First-principles data

According to r2SCAN+rVV10, Ag2PbHgSe3S (space group Cm) has a net magnetic moment μ of 0.00 μB per atom.